Calculated properties

(0001)-oriented Co2 Mn1 surface (space group P-3m1, #164), 5.9 Å thick film
functional: LDA
remark: doubtful
nearest-neighbor distance averaged over all atoms: 2.341 Å
slab thickness between the outermost nuclei: 3.777 Å
minimum nearest-neighbour distance: 2.341 Å

(010)-oriented N3 Sc2 Y1 surface (space group Immm, #71), 9.3 Å thick film
functional: PBEsol
nearest-neighbor distance averaged over all atoms: 2.218 Å
slab thickness between the outermost nuclei: 7.032 Å
minimum nearest-neighbour distance: 2.179 Å

1T-stannic selenide (space group P-3m1, #164), two-dimensional (2D) nanosheet, 2 layers thick
functional: PBE+D3(BJ)
nearest-neighbor distance averaged over all atoms: 2.730 Å
thickness between the outermost atoms: 9.197 Å
average interlayer distance d: 6.001 Å

(100)-oriented CCOC surface (space group I4/mmm, #139), 7.7 Å thick film
functional: PBEsol
nearest-neighbor distance averaged over all atoms: 2.257 Å
slab thickness between the outermost nuclei: 6.768 Å
minimum nearest-neighbour distance: 1.897 Å

(100)-oriented Hf1 N1 Nb1 O3 surface (space group P2_1, #4), 14.9 Å thick film
functional: r2SCAN
nearest-neighbor distance averaged over all atoms: 1.987 Å
slab thickness between the outermost nuclei: 14.21 Å
minimum nearest-neighbour distance: 1.846 Å

(010)-oriented marcasite-type osmium diphosphide surface, 11.8 Å thick film
functional: r2SCAN
nearest-neighbor distance averaged over all atoms: 2.251 Å
slab thickness between the outermost nuclei: 10.44 Å
minimum nearest-neighbour distance: 2.211 Å

MgSc2Al, (110) film, about 7 Å thick, with Ag for the outermost Mg
functional: PBEsol
nearest-neighbor distance averaged over all atoms: 2.883 Å
thickness between the outermost atoms: 4.829 Å
substituent–host nearest-neighbor distance in the film: 2.748 Å

L10 CoNi (space group P4/mmm), (110) surface, 5.1 Å film
functional: PBEsol
nearest-neighbor distance averaged over all atoms: 2.399 Å
slab thickness between the outermost nuclei: 3.375 Å
minimum nearest-neighbour distance: 2.391 Å

orthorhombic chromous iodide, two-dimensional (2D) nanosheet, 1 monolayer
functional: PBE+D3(BJ)
nearest-neighbor distance averaged over all atoms: 2.741 Å
thickness between the outermost atoms: 3.307 Å
a-axis length: 3.907 Å
lattice parameter b: 7.385 Å

(100)-oriented C1 Hf2 Si1 surface (space group Pmn2_1, #31), 9.6 Å thick film
functional: PBEsol
nearest-neighbor distance averaged over all atoms: 2.267 Å
slab thickness between the outermost nuclei: 9.055 Å
minimum nearest-neighbour distance: 2.063 Å

(010)-oriented Co1 Si1 Ti1 surface (space group Pnma, #62), 7.3 Å thick film
functional: PBEsol
nearest-neighbor distance averaged over all atoms: 2.311 Å
slab thickness between the outermost nuclei: 5.910 Å
minimum nearest-neighbour distance: 2.226 Å

(101)-oriented θ-Al2Cu surface (space group I4/mcm, #140), 7.5 Å thick film
functional: PBEsol
nearest-neighbor distance averaged over all atoms: 2.487 Å
slab thickness between the outermost nuclei: 6.167 Å
minimum nearest-neighbour distance: 2.432 Å

(100)-oriented rutile germanium(IV) oxide surface, 9.0 Å thick film
functional: PBE
nearest-neighbor distance averaged over all atoms: 1.877 Å
slab thickness between the outermost nuclei: 8.712 Å
minimum nearest-neighbour distance: 1.845 Å

(10-10)-oriented NiAs-type vanadium monophosphide surface (space group P6_3/mmc, #194), 13.6 Å thick film
functional: PBE
nearest-neighbor distance averaged over all atoms: 2.361 Å
slab thickness between the outermost nuclei: 12.72 Å
minimum nearest-neighbour distance: 2.299 Å

NiSe (space group P4/nmm), sheet, 2 layers
functional: PBE+D3(BJ)
nearest-neighbor distance averaged over all atoms: 2.352 Å
thickness between the outermost atoms: 8.176 Å
average interlayer distance d: 5.133 Å

(010)-oriented ordered Ta0.5Nb0.5P surface (space group Cm, #8), 8.3 Å thick film
functional: PBE
nearest-neighbor distance averaged over all atoms: 2.475 Å
slab thickness between the outermost nuclei: 6.714 Å
minimum nearest-neighbour distance: 2.384 Å